Computed values

ZrTi₂N₃ [Immm], manganese replacing titanium (MnTi), doped with 25% manganese
functional: rSCAN
density of states within about 0.4 eV of the Fermi level: 0.354 states/eV per atom
spin polarisation near the Fermi level: 3.93 %
net spin moment of the cell: 4.563 μB
largest spin moment on one atom: 4.159 μB